SevenNet-0 (machine-learned potential) predicts that tetragonal LaAgGa2Al (I-4m2, no. 119) has a lowest optical phonon at the zone centre (negative if imaginary) of 28.91 cm⁻¹.
GGA-PBEsol gives tetragonal Fe4Al3 (I4/mmm, no. 139) a lowest optical phonon at the zone centre (negative if imaginary) of 132.0 cm⁻¹.
GGA-PBEsol gives Ag2HgGeS3Te (Cm) a lowest optical phonon at the zone centre (negative if imaginary) of 21.63 cm⁻¹.
GGA-PBEsol gives VW2CN2 (P-6m2) a lowest optical phonon at the zone centre (negative if imaginary) of 146.8 cm⁻¹.
GGA-PBEsol gives rhombohedral Y4Rh2Au (R-3m, no. 166) a lowest optical phonon at the zone centre (negative if imaginary) of 76.24 cm⁻¹.
EAM (force field) predicts that rhombohedral Pt2NiAg (R-3m, no. 166) has a lowest optical phonon at the zone centre (negative if imaginary) of 46.84 cm⁻¹.
GGA-PBEsol predicts that orthorhombic ZrNb2Mo2 (Cmcm, no. 63) has a lowest optical phonon at the zone centre (negative if imaginary) of 70.56 cm⁻¹.
GGA-PBEsol predicts that tetragonal CaIrPtSi2 (P4/nmm, no. 129) has a lowest optical phonon at the zone centre (negative if imaginary) of 61.96 cm⁻¹.
SevenNet-l3i5 (machine-learned potential) gives Ti4Fe5Al (P4/mmm) a lowest optical phonon at the zone centre (negative if imaginary) of 72.86 cm⁻¹.
GGA-PBEsol gives trigonal Zr4CN3 (P-3m1, no. 164) a lowest optical phonon at the zone centre (negative if imaginary) of 114.9 cm⁻¹.
MACE-MPA-0+D3(BJ) (machine-learned potential) gives monoclinic GaAl2Te3 (C2/m, no. 12) a lowest optical phonon at the zone centre (negative if imaginary) of 35.64 cm⁻¹.
PET-MAD-S 1.6 (machine-learned potential) predicts that Nb2CSb (R-3m) has a lowest optical phonon at the zone centre (negative if imaginary) of 98.05 cm⁻¹.
EAM (force field) gives tetragonal Ta3Mo5 (I4mm, no. 107) a lowest optical phonon at the zone centre (negative if imaginary) of 107.0 cm⁻¹.
PET-OMat-S (machine-learned potential) predicts that monoclinic ordered Sn0.25Ge0.75Se0.75Te0.25 (Cm, no. 8) has a lowest optical phonon at the zone centre (negative if imaginary) of 52.92 cm⁻¹.
GGA-PBEsol predicts that tetragonal SrPd2Au4 (I4/mmm, no. 139) has a lowest optical phonon at the zone centre (negative if imaginary) of 47.68 cm⁻¹.
SevenNet-l3i5 (machine-learned potential) gives orthorhombic HfWTi2O8 (Cmmm, no. 65) a lowest optical phonon at the zone centre (negative if imaginary) of -271.4 cm⁻¹.